First-principles data

Task: estimate the hybrid DFT (HSE06) result for the (10-10) surface of Sr3PdSn3Bi2 (P-62m) (7.1 Å film) (remark: doubtful).
Answer: vacuum work function 2.77 eV

Q: What does DFT (PBEsol) give for AlInGa10P8As4 (No. 8)?
A: The avg. distance from In to its 4 NNs is 2.503 Å and the avg. distance from Al to its 4 NNs is 2.364 Å.

Task: estimate the vdW-DF result for a neutral Fe-on-Co antisite (Fe$_{Co}$) in TiFeCoGa (F$\bar{4}$3m, cubic) (32-site supercell, all Δμ = 0 relative to the elemental phases) (remark: doubtful: it includes the strain energy of another functional's geometry).
Answer: E$_{f}$ 0.39 eV

Q: What does PET-OMAD-S (machine-learned potential) give for Zr2NbCN2 (I4/mmm)?
A: The formation energy is -1.52 eV/atom.

Q: What does hybrid DFT (HSE06) give for Mg substituting for Ca in BaSrCaFeO6 (F-43m) (1 in 4) (remark: doubtful: it includes the strain energy of another functional's geometry)?
A: The substitution energy is 0.48 eV.

Task: estimate the hybrid DFT (HSE06) result for Mg$_{5}$Rh$_{4}$In (P4/mmm, tetragonal) (remark: doubtful: it includes the strain energy of another functional's geometry).
Answer: formation energy -0.54 eV/atom

Q: What does DFT (PBEsol) give for the (100) surface of PtPd3Ag2 (P21/m) (7.9 Å film)?
A: The specific surface energy is 1.75 J m-2.

Q: What does DFT (r2SCAN) give for ordered Rb$_{0.5}$K$_{2.5}$P(11$\bar{2}$0) surface (P3m1, trigonal) (5.7 Å thick)?
A: The specific surface energy is 0.19 J m-2.

Task: estimate the hybrid DFT (HSE06) result for a neutral vacancy on the F sublattice (V$_{F}$) (1-fold site) in BaAg$_{2}$TiF$_{8}$ (P2/m, monoclinic) (periodic cell with 36 atoms).
Answer: mean radial displacement of the defect's first coordination shell (positive outward) 0.477 Å and largest displacement of a host atom 0.977 Å

Task: estimate the r2SCAN+rVV10 result for a neutral vacancy on the Hf sublattice (V$_{Hf}$) (next to 2 B and 4 C) in Hf$_{4}$BC$_{3}$ (Pm$\bar{3}$m, cubic) (periodic cell with 32 atoms).
Answer: density of states within about 0.4 eV of the Fermi energy 0.308 states/eV per atom

Q: What does DFT (PBEsol) give for Co$_{6}$BSn$_{2}$ (Fm$\bar{3}$m, cubic)?
A: The formation energy is -0.13 eV/atom.

Q: What does mBEEF give for Ba$_{2}$Ag (P31m, trigonal)?
A: The density of states within about 0.4 eV of the Fermi energy is 1.151 states/eV per atom.